Calculated properties

compound, space group, system, functional, remark, result
GaTeCl, "Pnnm, #58", "2D slab, N = 3 layers", LDA, -, IP 6.67 eV
cubic vacancy-ordered double perovskite rubidium hexaiodostannate, -, -, PBEsol, -, formation energy from the elements -1.07 eV atom⁻¹
tetragonal FeTe, P4/nmm, -, PBE+D3(BJ), -, formation energy from the elements -0.06 eV atom⁻¹
HfZrSi2 (1 0 0) surface, "P21/m, #11", slab thickness = 10.6 Å, SevenNet-0 (machine-learned potential), -, E_surf 1.79 J/m^2
CoPt2Ni3, -, "(100)-oriented film, thickness ≈ 13 Å, indices referred to the ordered cell", PBE+rVV10L, -, work function Φ 5.26 eV
Ti2GeSi3, C2, "(100) surface, 6.3 Å film", PBEsol, -, DOS near EF (about ±0.2 eV) 0.651 states/eV per atom
Ga2SeS, P3m1, "sheet, 2 layers", r²SCAN+D3(BJ), -, hole eff. mass (directional harmonic avg.) 3.319 m0
C15 SrPt2, -, "Y_Sr, site fraction 1/8", SCAN, -, DOS near EF (about ±0.4 eV) 0.561 states/eV per atom
GaAl3As2P2, "Pm, #6", -, PBEsol, -, average distance from P to its 4 nearest neighbors 2.388 Å
Ta2NbN3, Amm2, "(010) surface, 8.8 Å film", r2SCAN, -, work function Φ 4.43 eV
rock-salt zinc oxide, "Fm-3m, #225", "Li_Zn, site fraction 1/16", PBEsol, -, lattice parameter a 4.257 Å; average distance from the impurity site to the 6 nearest atoms 2.168 Å; relative change in volume per atom -1.181 %
Ta2NbWMo2 (0 1 0) surface, "Cmm2, #35", slab thickness = 4.6 Å, r²SCAN+D3(BJ), -, DOS near EF (about ±0.2 eV) 1.177 states/eV per atom
CeLaAl2Si2 (0 1 0) surface, "Imm2, #44", slab thickness = 4.3 Å, PBE, -, degree of spin polarisation around EF 67.44 %; highest spin magnetic moment among all atomic sites 0.804 μB
CdI2-type magnesium iodide, -, -, r²SCAN+D3(BJ), -, me* 0.49 m0
Cd2Zn2TeSe3, "Fmm2, #42", -, HSE06, doubtful: it includes the strain energy of another functional's geometry, mixing energy relative to CdZnTe2 and CdZnSe2 in the P-4m2 structure 10.83 meV/atom
RuCo3Al4, P4/mmm, "(110) surface, 8.1 Å film", PBEsol, -, work function Φ 4.91 eV
IrCo6, C2/m, -, MACE-MPA-0 (machine-learned potential), -, mean atomic volume 11.6 Å3/atom
CrMoO6, P21/m, -, rev-vdW-DF2, -, average distance from Mo to its 4 nearest neighbors 1.819 Å
Pt2PdNiSi4, Pm, "Cu substituting for Ni, 1 in 4", PBE, -, substitutional energy 1.14 eV
Sr2Ca2SiGe (1 0 0) surface, "Pmn21, #31", slab thickness = 7.4 Å, PBEsol, -, electron affinity (EA) 3.00 eV
gamma-titanium aluminide (1 1 0) surface, "P4/mmm, #123", slab thickness = 14.0 Å, LDA, -, DOS near EF (about ±0.2 eV) 1.001 states/eV per atom
PdNiAu2 (1 1 0) surface, "P4/mmm, #123", slab thickness = 6.2 Å, PBE, -, magnetic moment per atom 0.20 μB per atom
C54 titanium digermanide (1 0 0) surface, "Fddd, #70", slab thickness = 6.3 Å, LDA, doubtful: it includes the strain energy of another functional's geometry, E_surf 1.92 J/m^2
InGaAlP3, "P3m1, #156", "Sn_In, site fraction 1/4", PBE, doubtful, substitutional energy 1.08 eV